DFT results

With transition-state theory on HSE06-D3(BJ)//r2SCAN+rVV10, we obtain for the reaction O-SiH2I* + H2O → O-SiH2(OH)* + HI (co-reactant's ligand exchange; following O-H* + SiH2I2 → O-SiH2I* + HI; the grafted Si is bonded to one O of the surface) on hydroxylated α-cristobalite SiO₂(101) with 4.9 single silanols per nm² (1.63 nm² supercell) (remark: r2SCAN+rVV10 missed its lab check on barriers) a base-10 logarithm of the rate constant (s⁻¹) at 300 °C, with the adsorbed state as the initial state of 6.6 and a base-10 logarithm of the rate constant (s⁻¹) at 400 °C, with the adsorbed state as the initial state of 7.4.
With transition-state theory on HSE06-D3(BJ)//r2SCAN+rVV10 with a ωB97M-V cluster correction, we obtain for the etch step (*O)(*Si)(*SiH)SiH + HCl(g) → (*O)(*SiH)SiHCl + *SiH (HCl breaking the Si-Si back bond; O inserted in one of its back bonds) on H/Si(100)-(2×1) with H-Si-Si-H dimers (cell area 1.18 nm²) (remark: r2SCAN+rVV10 missed its lab check on barriers) a log10 of the forward rate constant (s⁻¹) at 25 °C, starting from the adsorbed reactant of -15.8, a log10 of the forward rate constant (s⁻¹) at 250 °C, starting from the adsorbed reactant of -3.8 and a log10 of the forward rate constant (s⁻¹) at 600 °C, starting from the adsorbed reactant of 2.6.
Calculations on the reaction N-AlMe(OiPr)* + NH2 → N-Al(NH2)(OiPr)* + Me (ligand's substitution by a radical; following N-H* + AlMe2(OiPr) → N-AlMe(OiPr)* + CH4; the grafted Al is bonded to one N and one NH2 of the surface) on NH₂- and H-covered AlN(101̄0), each outermost Al bearing one NH₂ and each outermost N one H (0.93 nm² supercell) with transition-state theory on rev-vdW-DF2//r2SCAN+rVV10 (remark: not checked against measurements) yield a base-10 logarithm of the rate constant (s⁻¹) at 300 °C, with the adsorbed state as the initial state of 2.4 and a base-10 logarithm of the rate constant (s⁻¹) at 400 °C, with the adsorbed state as the initial state of 3.9.
Calculations on the etch step (*N)2(*NH)Si(CH3) + HF(g) + H2O(g) → (*N)2SiF(CH3)···*NH2 + H2O(g) (HF adding across the Si-N back bond (to *NH), with H2O as the proton's relay) on β-Si3N4(0001) with 6.0 NH2 and 6.0 NH per nm² (1.50 nm² cell) with transition-state theory on r2SCAN+rVV10 (remark: this method missed its lab check on barriers; a proton is already shared or passed in the adsorbed state; the products lie above the transition state) yield a log10 of the forward rate constant (s⁻¹) at 25 °C, starting from the adsorbed reactant of -11.6, a log10 of the forward rate constant (s⁻¹) at 250 °C, starting from the adsorbed reactant of -1.6 and a log10 of the forward rate constant (s⁻¹) at 600 °C, starting from the adsorbed reactant of 3.6.
Calculations on the reaction AlCl3(g) → AlCl2* + Cl* (dissociative adsorption; AlCl2 goes to the In atom and Cl to the N atom) at two bonded surface atoms (bare In and bare N) on bare InN(112̄0) (1.40 nm² supercell) with transition-state theory on rev-vdW-DF2//r2SCAN+rVV10 (remark: r2SCAN+rVV10 missed its lab check on barriers; a lower path may exist) yield a base-10 logarithm of the rate constant (s⁻¹) at 400 °C, with the adsorbed state as the initial state of -7.5, a base-10 logarithm of the rate constant (s⁻¹) at 550 °C, with the adsorbed state as the initial state of -3.5 and a base-10 logarithm of the rate constant (s⁻¹) at 700 °C, with the adsorbed state as the initial state of -0.7.
Calculations on the etch step *Y + *OH + HF(g) + H2O(g) → *Y-F + H2O(g) + H2O(g) (HF turning OH into H2O, with H2O as the proton's relay) on hydroxylated bixbyite Y2O3(111), with 3.1 bridging OH per nm² (1.94 nm² supercell) with transition-state theory on RPBE//r2SCAN+rVV10 (remark: not checked against measurements; a lower path may exist) yield a base-10 logarithm of the forward rate constant in s⁻¹ at 25 °C, with the adsorbed state as the initial state of 3.3, a base-10 logarithm of the forward rate constant in s⁻¹ at 250 °C, with the adsorbed state as the initial state of 7.3 and a base-10 logarithm of the forward rate constant in s⁻¹ at 600 °C, with the adsorbed state as the initial state of 9.4.
Calculations on the reaction MeOH → OMe* + H* (dissociative adsorption) on bare HfO₂(1̄11) in the monoclinic phase (cell area 1.31 nm²) with transition-state theory on HSE06-D3(BJ)//r2SCAN+rVV10 (remark: r2SCAN+rVV10 missed its lab check on barriers) yield a log_10 k(100 °C) for barrier crossing by the adsorbed reactant (k in s⁻¹) of 9.8, a log_10 k(200 °C) for barrier crossing by the adsorbed reactant (k in s⁻¹) of 10.3, a log_10 k(300 °C) for barrier crossing by the adsorbed reactant (k in s⁻¹) of 10.7 and a log_10 k(400 °C) for barrier crossing by the adsorbed reactant (k in s⁻¹) of 11.0.
Calculations on the reaction In(CH3)2* → InCH3* + CH3* (decomposition of an adsorbed fragment; the group's CH3 moves to a surface In atom that is three or more bonds from its site, and its In atom bonds to a surface In atom that is bonded to its site) at two bonded surface atoms (In-CH3 and As-In(CH3)2) on otherwise clean InAs(110) surface (1.57 nm² supercell) with transition-state theory on HSE06-D3(BJ)//r2SCAN+rVV10 (remark: r2SCAN+rVV10 missed its lab check on barriers) yield a log10(k/s⁻¹) at 400 °C of 6.9, a log10(k/s⁻¹) at 550 °C of 7.9 and a log10(k/s⁻¹) at 700 °C of 8.5.
Calculations on the reaction NMe2* → NMe* + CH3* (ligand's decomposition on a metal; following HNMe2 → NMe2* + H) on Pt(111) clean surface (1.07 nm² supercell) with transition-state theory on rev-vdW-DF2//r2SCAN+rVV10 (remark: not checked against measurements; its electronic state is in doubt) yield a log10[k(100 °C)/s⁻¹], starting from the first state of the path of -8.8, a log10[k(200 °C)/s⁻¹], starting from the first state of the path of -4.1, a log10[k(300 °C)/s⁻¹], starting from the first state of the path of -1.0 and a log10[k(400 °C)/s⁻¹], starting from the first state of the path of 1.2.
With transition-state theory on rev-vdW-DF2//r2SCAN+rVV10, we obtain for the reaction C2H5* + H* → C2H6(g) (recombinative desorption) at two top atoms that face each other across a trough (Ga-C2H5 and As-H) on otherwise clean GaAs(110) surface (1.35 nm² supercell) (remark: r2SCAN+rVV10 missed its lab check on barriers) a log10(k/s⁻¹) at 400 °C of 5.7, a log10(k/s⁻¹) at 550 °C of 6.9 and a log10(k/s⁻¹) at 700 °C of 7.8.
Calculations on the reaction Si-H* + ZnEt2 → Si-ZnEt* + C2H6 (ligand exchange on a hydrogen-ended surface) on 4H-SiC(0001) passivated by one H per top Si atom (cell area 0.98 nm²) with transition-state theory on r2SCAN+rVV10 (remark: not checked against measurements; on the hexagonally stacked one of this polytype's two terraces) yield a log_10 k(300 °C) for barrier crossing by the adsorbed reactant (k in s⁻¹) of -1.3 and a log_10 k(400 °C) for barrier crossing by the adsorbed reactant (k in s⁻¹) of 0.8.
Calculations on the reaction O-H* + LaCp3 → O-La(C5H5)2* + CpH (first ligand exchange) on hydroxylated α-Al2O3(0001), with 15.3 bridging OH per nm² (1.37 nm² cell) with transition-state theory on HSE06-D3(BJ)//r2SCAN+rVV10 (remark: r2SCAN+rVV10 missed its lab check on barriers) yield a log_10 k(100 °C) for barrier crossing by the adsorbed reactant (k in s⁻¹) of -6.2, a log_10 k(200 °C) for barrier crossing by the adsorbed reactant (k in s⁻¹) of -2.1, a log_10 k(300 °C) for barrier crossing by the adsorbed reactant (k in s⁻¹) of 0.6 and a log_10 k(400 °C) for barrier crossing by the adsorbed reactant (k in s⁻¹) of 2.4.
With transition-state theory on RPBE//r2SCAN+rVV10, we obtain for the reaction C2H5* → H* + C2H4(g) (β-hydride elimination; the group's β H atom goes to a surface Sb atom that is three or more bonds from its site) at two bonded surface atoms (Ga-C2H5 and bare Sb) on otherwise clean GaSb(110) surface (1.58 nm² supercell) (remark: not checked against measurements) a log10(k/s⁻¹) at 400 °C of -1.1, a log10(k/s⁻¹) at 550 °C of 1.4 and a log10(k/s⁻¹) at 700 °C of 3.2.
With transition-state theory on ωB97M-V//r2SCAN+rVV10, we obtain for the ligand transfer F* + B(CH3)3 → CH3* + BF(CH3)2, which hands CH3 to a top Zn atom (originally bonded to 5 F) on ZnF2(110) (1.65 nm² cell) (remark: r2SCAN+rVV10 missed its lab check on barriers; the products lie above the transition state) a base-10 logarithm of the forward rate constant in s⁻¹ at 150 °C, with the adsorbed state as the initial state of -0.3, a base-10 logarithm of the forward rate constant in s⁻¹ at 250 °C, with the adsorbed state as the initial state of 2.1 and a base-10 logarithm of the forward rate constant in s⁻¹ at 350 °C, with the adsorbed state as the initial state of 3.8.
With transition-state theory on RPBE//r2SCAN+rVV10, we obtain for the reaction O-AlMe(OiPr)* + H2O → O-Al(OH)(OiPr)* + CH4 (co-reactant's ligand exchange; following O-H* + AlMe2(OiPr) → O-AlMe(OiPr)* + CH4; the grafted Al is bonded to one O and one OH of the surface) on a-Ta₂O₅ surface, OH coverage 4.7 nm⁻² (1.27 nm² supercell) (remark: r2SCAN+rVV10 missed its lab check on barriers; one patch of a glass that a learned potential made) a base-10 logarithm of the rate constant (s⁻¹) at 300 °C, with the adsorbed state as the initial state of 6.1 and a base-10 logarithm of the rate constant (s⁻¹) at 400 °C, with the adsorbed state as the initial state of 7.1.
Calculations on the etch step *Zn + *SH + HCl(g) + H2O(g) → *Zn-Cl + H2O(g) + H2S(g) (HCl turning SH into H2S, with H2O as the proton's relay) on sphalerite-structure ZnS(110), one H₂S for every top Zn, with one third split into SH plus H (1.22 nm² supercell) with transition-state theory on HSE06-D3(BJ)//r2SCAN+rVV10 (remark: not checked against measurements; the reference surface relaxed to a lower form) yield a base-10 logarithm of the forward rate constant in s⁻¹ at 25 °C, with the adsorbed state as the initial state of 2.2, a base-10 logarithm of the forward rate constant in s⁻¹ at 250 °C, with the adsorbed state as the initial state of 7.2 and a base-10 logarithm of the forward rate constant in s⁻¹ at 600 °C, with the adsorbed state as the initial state of 10.0.
With transition-state theory on ωB97M-V//r2SCAN+rVV10, we obtain for the reaction Ge-H* + ZrCp(NMe2)3 → Ge-Zr(C5H5)(NMe2)2* + HNMe2 (ligand exchange on a hydrogen-ended surface) on Ge(100)-(2×1)-H with singly H-terminated dimer atoms (1.28 nm² supercell) (remark: not checked against measurements; a lower path may exist) a base-10 logarithm of the rate constant (s⁻¹) at 100 °C, with the adsorbed state as the initial state of 7.1, a base-10 logarithm of the rate constant (s⁻¹) at 200 °C, with the adsorbed state as the initial state of 8.3, a base-10 logarithm of the rate constant (s⁻¹) at 300 °C, with the adsorbed state as the initial state of 9.1 and a base-10 logarithm of the rate constant (s⁻¹) at 400 °C, with the adsorbed state as the initial state of 9.7.
With transition-state theory on rev-vdW-DF2//r2SCAN+rVV10, we obtain for the reaction O-SnI3* + H2O → O-SnI2(OH)* + HI (co-reactant's ligand exchange; following O-H* + SnI4 → O-SnI3* + HI; the grafted Sn is bonded to one O and one OH of the surface) on hydroxylated rutile SnO2(110), with 4.7 terminal OH and 4.7 bridging OH per nm² (cell area 1.29 nm²) (remark: r2SCAN+rVV10 missed its lab check on barriers; sensitive to the slab's thickness; the products lie above the transition state; the saddle may be that of another motion) a log_10 k(300 °C) for barrier crossing by the adsorbed reactant (k in s⁻¹) of 4.8 and a log_10 k(400 °C) for barrier crossing by the adsorbed reactant (k in s⁻¹) of 6.2.
With transition-state theory on rev-vdW-DF2//r2SCAN+rVV10, we obtain for the reaction NH2* + N2H4 → NHNH2* + NH3 (surface group's replacement) on amorphous Si2N2O with 1.7 NH2, 3.4 OH and 3.4 NH per nm² (1.18 nm² cell) (remark: not checked against measurements; its edge-sharing tetrahedra may be unusually reactive; one patch of a glass that a learned potential made) a log_10 k(300 °C) for barrier crossing by the adsorbed reactant (k in s⁻¹) of 1.1 and a log_10 k(400 °C) for barrier crossing by the adsorbed reactant (k in s⁻¹) of 2.7.
With transition-state theory on rev-vdW-DF2//r2SCAN+rVV10, we obtain for the etch step *TiBr2 + *Br → TiBr3(g) (the Ti is an adatom, and takes Br from the terrace) on Ti(0001) bearing 3.4 terrace Br per nm² (1.19 nm² supercell) (remark: not checked against measurements; a higher saddle may lie on the way; its electronic state is in doubt; r2SCAN+rVV10's magnetism here may be an artefact; the products lie above the transition state) a log10(k/s⁻¹) for barrier crossing at 25 °C of 11.3, a log10(k/s⁻¹) for barrier crossing at 250 °C of 11.9 and a log10(k/s⁻¹) for barrier crossing at 600 °C of 12.2.
Calculations on the reaction Ga(CH3)2* + H* → GaCH3* + CH4(g) (elimination from an adsorbed fragment; the group's CH3 leaves with the other site's H) at two bonded surface atoms (Ge-Ga(CH3)2 and Ge-H) on otherwise H-terminated Si(110) (cell area 1.25 nm²) with transition-state theory on r2SCAN+rVV10 (remark: not checked against measurements) yield a log10 of the barrier-crossing rate constant (k in s⁻¹) at 400 °C of -0.1, a log10 of the barrier-crossing rate constant (k in s⁻¹) at 600 °C of 2.9, a log10 of the barrier-crossing rate constant (k in s⁻¹) at 800 °C of 4.8 and a log10 of the barrier-crossing rate constant (k in s⁻¹) at 1000 °C of 6.1.
Calculations on the ligand transfer F* + SiCl3(CH3) → Cl* + SiFCl2(CH3), which hands Cl to a top In atom (originally bonded to 3 O and 3 F) on fluorinated bixbyite In₂O₃(111) with 3.4 F/nm² (1.78 nm² supercell) with transition-state theory on r2SCAN+rVV10 (remark: this method missed its lab check on barriers; the reagent may bind far more strongly at the surface's O) yield a base-10 logarithm of the forward rate constant in s⁻¹ at 150 °C, with the adsorbed state as the initial state of 2.0, a base-10 logarithm of the forward rate constant in s⁻¹ at 250 °C, with the adsorbed state as the initial state of 3.8 and a base-10 logarithm of the forward rate constant in s⁻¹ at 350 °C, with the adsorbed state as the initial state of 5.0.